Al2Si2O5(OH)4 bilayer (space group No. 1)
functional: r²SCAN+rVV10
spacing between the closest atomic planes of the two layers: 1.687 Å